{"formula": "monoclinic SnGeTe₃", "sg": "P2₁/c", "xc": "DFT (r2SCAN)", "bulk modulus B_0 [GPa]": 16}
{"formula": "hexagonal Co₁₂Nb₂P₇", "sg": "P6̄", "xc": "DFT (r2SCAN)", "bulk modulus B_0 [GPa]": 241}
{"formula": "orthorhombic W₃Ti", "sg": "Immm", "xc": "DFT (r2SCAN)", "bulk modulus B_0 [GPa]": 256}
{"formula": "monoclinic Mn₃Pb₂O₈", "sg": "C2/m", "xc": "r2SCAN+U+rVV10", "bulk modulus B_0 [GPa]": 81}
{"formula": "MnGeO₃ ilmenite", "xc": "DFT (r2SCAN)", "bulk modulus B_0 [GPa]": 186}
{"formula": "tetragonal SnSe₂", "sg": "I4̄2d", "xc": "r2SCAN+rVV10", "bulk modulus B_0 [GPa]": 19}
{"formula": "tetragonal SnAg₂Pd₅", "sg": "I4/mmm", "xc": "DFT (r2SCAN)", "bulk modulus B_0 [GPa]": 151}
{"formula": "theta-Al₁₃Fe₄", "xc": "DFT (r2SCAN)", "bulk modulus B_0 [GPa]": 127}
{"formula": "orthorhombic In₇Ag₅Sr", "sg": "Imm2", "xc": "r2SCAN+rVV10", "bulk modulus B_0 [GPa]": 68}
{"formula": "Hf3Zn3O", "sg": "Fd-3m", "xc": "DFT (r2SCAN)", "bulk modulus B_0 [GPa]": 143}
{"formula": "rhombohedral GaCdSbS", "sg": "R3m", "xc": "DFT (r2SCAN)", "bulk modulus B_0 [GPa]": 55}
{"formula": "trigonal ZrZnCl₆", "sg": "P3̄1c", "xc": "r2SCAN+rVV10", "bulk modulus B_0 [GPa]": 17}
{"formula": "tetragonal MoNb₅", "sg": "P4/mmm", "xc": "DFT (r2SCAN)", "bulk modulus B_0 [GPa]": 188}
{"formula": "monoclinic ZnBaB₂O₅", "sg": "C2", "xc": "DFT (r2SCAN)", "bulk modulus B_0 [GPa]": 61}
{"formula": "cubic Ni₆MnAs", "sg": "Fm3̄m", "xc": "DFT (r2SCAN)", "bulk modulus B_0 [GPa]": 189}
{"formula": "monoclinic N₃SeS₄Cl₅", "sg": "P2₁/c", "xc": "r2SCAN+rVV10", "bulk modulus B_0 [GPa]": 15}